At the r2SCAN level, an O vacancy near an interface of the Hf0.5Zr0.5O2/SiO2/Si(001) stack (0.9 Å into the amorphous Hf0.5Zr0.5O2 from interface 3, the second interface of SiO2 with Hf0.5Zr0.5O2, at a site bonded to 1 Si + 2 Zr) (remark: one site in one model; one charge is only metastable; the glass itself may hold the carrier; the same calculation in HSE06 missed its lab check) shows a thermodynamic charge-state transition energy (+1/0) from the top of the silicon valence band of -0.57 eV and a thermodynamic charge-state transition energy (0/-1) from the top of the silicon valence band of 1.01 eV. At the HISS level, a Si dangling bond (backed by three Si, a centre of the Pb family) near the interface of Si(111) surface covered with SiO2 (distance from interface 1 into the Si: 1.1 Å) (remark: one site in one model; the same calculation in HSE06 failed its lab check) shows a thermodynamic charge-state transition energy (+1/0) from the top of the silicon valence band of 0.24 eV and a thermodynamic charge-state transition energy (0/-1) from the top of the silicon valence band of 1.40 eV. According to r2SCAN, dangling bond on a silicon atom with two nitrogen and one oxygen nearest neighbors, in the vicinity of the Si2N2O/Si(001) interface (within non-crystalline Si2N2O, 3.4 Å from interface no. 2) (remark: one site in one model; one charge is only metastable; the same calculation in HSE06 missed its lab check) has a thermodynamic charge-state transition energy (+1/0) from the top of the silicon valence band of 1.35 eV, a thermodynamic charge-state transition energy (+1/-1) from the top of the silicon valence band of 1.27 eV and a thermodynamic charge-state transition energy (0/-1) from the top of the silicon valence band of 1.18 eV. At the HSE06 level, nitrogen vacancy near the Si4O5N2/Si(001) interface (3-coordinated site (all Si) in amorphous Si4O5N2, 0.1 Å away from interface 2) (remark: one site in one model; a metastable level; the defect moves or rebonds away from this site; includes a wider rearrangement of the stack; this method missed its lab check) shows a thermodynamic charge-state transition energy (0/-1) from the top of the silicon valence band of 0.72 eV, an energy from the 0/-1 defect level up to the conduction band minimum of silicon of 0.40 eV, an E_t − E_v (0/-1), a-Si4O5N2 of 2.94 eV and an E_C − E_t (0/-1, a-Si4O5N2) of 3.06 eV. At the TASK level, a Si dangling bond (backed by three Si) near the interface of HfO2/SiO2 on Si(001) (model 2) (bottom interface Si(001)/SiO2, no. 4, 0.6 Å on the Si side) (remark: one site in one model; one charge is only metastable; the same calculation in HSE06 failed its lab check) shows a thermodynamic charge-state transition energy (+1/0) from the top of the silicon valence band of -0.40 eV. At the TASK level, a vacant Si site near the boundary between HfO2 and a Si(001) substrate (at a depth of 3.1 Å in the Si from interface 1, between its upper (001) surface and HfO2, site bound to 4 Si) (remark: one site in one model; a metastable level in HSE06; the same calculation in HSE06 missed its lab check) shows a thermodynamic charge-state transition energy (-1/-2) from the top of the silicon valence band of 0.79 eV. At the r2SCAN level, a Si dangling bond (backed by two Si and one O) with B in place of the Si near the interface of Al2O3 on Si(001) (bottom interface Si(001)/Al2O3, no. 2, 0.6 Å on the Si side) (remark: one site in one model; one charge is only metastable; a lower electronic state wasn't relaxed; the same calculation in HSE06 missed its lab check) shows a thermodynamic charge-state transition energy (-1/-2) from the top of the silicon valence band of 1.53 eV. According to HISS, a vacant Si site near the boundary between Si3N4 and a Si(001) substrate (Δz = 5.5 Å into Si from interface 2, site with coordination 4 (all Si)) (remark: one site in one model; the same calculation in HSE06 missed its lab check) has a thermodynamic charge-state transition energy (0/-1) from the top of the silicon valence band of 1.33 eV. According to r2SCAN, an undercoordinated Si atom with three Si neighbours near the interface of a ZrO2/SiO2 stack on Si(001) (bottom interface Si(001)/SiO2, no. 4, 0.7 Å on the Si side) (remark: one site in one model; one charge is only metastable; a lower electronic state wasn't relaxed; the same calculation in HSE06 failed its lab check) has a thermodynamic charge-state transition energy (+1/0) from the top of the silicon valence band of -0.21 eV.